| Crystal | Space group | System | Theory | Result | observed |
|---|---|---|---|---|---|
| Sr4Be4Si19 (strontium beryllium silicide) | I-43m | - | r²SCAN | total magnetic moment per atom 0.00 μB/atom | - |
| MgFeIr2 | Fm-3m | (210) surface | r²SCAN | vacuum work function 4.19 eV | - |
| MnCrNbO6 (manganese chromium niobium oxide) | P42nm | - | r²SCAN+U | E_form -2.44 eV atom⁻¹ | - |
| Li2Ti2VN5 (lithium titanium vanadium nitride) | P-1 | - | r²SCAN | mean atomic volume 9.1 Å³ per atom | - |
| indium monosulfide | C2/m | - | r²SCAN+rVV10 | E_form -0.63 eV atom⁻¹ | InS (Pnnm): formation enthalpy -133.9 kJ/mol, or -0.6939 eV/atom (298 K) |
| LiB2CN | Pnma | - | r²SCAN | total magnetic moment per atom 0.00 μB/atom | - |
| LaBiSbO6 | P21/c | - | r²SCAN+rVV10 | theoretical bandgap energy 1.77 eV | - |
| Li3SbS4 | Pmn21 | - | r²SCANh | mean atomic volume 21.9 Å³ per atom | - |
| Ba4SnC3 | C2/m | - | HSE | theoretical bandgap energy 0.56 eV | - |
| CrMnAsF | Pmmn | - | r²SCAN+rVV10 | max. atomic moment 4.08 μB; volume magnetization μ0M 0.00 T; magnitude of the spin polarisation P at the Fermi energy 0.00 %; energetic preference for ferromagnetism over the lowest-lying alternative ordering -104 meV per magnetic atom | - |
| AgZn2InSe4 (silver zinc indium selenide) | Pc | - | HSE | theoretical bandgap energy 1.54 eV | - |
| Mg3IrO5 (magnesium iridium oxide) | P21/m | no spin | r²SCAN | mean atomic volume 9.9 Å³ per atom | - |